disodium hexafluorotitanate (No. 189), cell parameters taken from Na$_{2}$ZrF$_{6}$ by HSE03 -> calculated lowest direct band-gap energy E$_{dir}$ 5.644 eV